First-principles data

ordered Zn0.25Cd0.75O (space group #215) by PBE => density 6.162 g/cm3, average distance from each atom to its closest neighbor 2.093 Å, lattice parameter a 5.010 Å, mean Cd–neighbor distance (4 nearest neighbors) 2.226 Å, mean Zn–neighbor distance (4 nearest neighbors) 2.013 Å
CaV2O6 (space group C2/m), (110) surface, 6.9 Å film by PBE => electron affinity 4.55 eV
(11-20) HfSiC2 surface (space group #156), 8.3 Å thick film by HSE06@PBE => calculated minimum vertical band gap 1.925 eV
zeta′-Au5Sn, neutral Sn-on-Au antisite defect (Sn(Au)) (next to 9 Au and 3 Sn), calculated in a cell of 24 atoms by r2SCAN => mean radial shift ⟨Δr⟩ of the defect's first neighbours (negative if inward) 0.037 Å, maximum displacement of a host atom from its unrelaxed position 0.171 Å
Ni2B (space group I4/mcm), neutral Ni vacancy, 24-atom cell, B-rich by PET-MAD-S 1.6 (machine-learned potential) => formation energy 0.89 eV
(010) ordered In0.25Ga0.75As surface (space group #8), 8.3 Å thick film by PBEsol => ionization potential (IP) 5.11 eV
tungsten mononitride (WN) (space group #194) by PBEsol => lattice parameter a 2.832 Å, c lattice constant 11.49 Å
GaVC2 (space group #186) by PBE => lattice parameter a 3.314 Å, c lattice constant 10.53 Å, density 4.798 g/cm3, average distance from each atom to its closest neighbor 1.925 Å, shortest nearest-neighbor distance 1.830 Å
1T-platinum diselenide, substitutional In on the Pt site (In(Pt)), 1-in-9 replacement by PET-OMat-S (machine-learned potential) (remark: doubtful: it includes the strain energy of another functional's geometry) => substitution energy E_sub 0.41 eV
(010) ordered Ta0.5Nb0.5Al3 surface (space group #12), 9.6 Å thick film by vdW-DF => near-Fermi-level density of states (DOS, window half-width ≈ 0.2 eV) 0.436 states/eV per atom
lithium hydroxide (LiOH) (space group #129), two-dimensional crystal, thickness of 4 layers by LDA => ionization potential (IP) 4.97 eV
(001) MoPt2-type VNi2 surface, 7.5 Å thick film by WC => near-Fermi-level density of states (DOS, window half-width ≈ 0.2 eV) 1.419 states/eV per atom
ordered Cd0.8Zn0.2S0.6Se0.4 (space group #160) by r2SCAN => calculated largest gap near EF 1.084 eV, calculated energy gap between occupied and unoccupied states 1.084 eV
BeAlB (space group F-43m), (110) surface, 3.5 Å film by PBE+D3(BJ) (remark: doubtful) => near-Fermi-level density of states (DOS, window half-width ≈ 0.2 eV) 0.185 states/eV per atom
HfTi2VO8 (space group #8) by PET-OMat-S+D3(BJ) (machine-learned potential) => Voigt–Reuss–Hill shear modulus 53.66 GPa, E_VRH 144.6 GPa, frequency of the highest optical mode at Γ in the computed cell 854.3 cm-1, energy relative to the composition-weighted average of Ti3VO8 and Hf3VO8 in their Cm forms 15.61 meV per atom, Poisson's ratio from the Hill-averaged bulk and shear moduli 0.347, vL (polycrystal) 6.818 km s⁻¹
orthorhombic tridymite (silica) (space group #20), (110)-oriented surface, 4.4 Å thick film by PBE => surface energy 0.55 J/m²; vs observed: SiO2 (phase not stated): mean surface energy 0.2577 J/m² (powder, filler surface in air, sum of dispersion and polar components, gravimetric wetting measurement)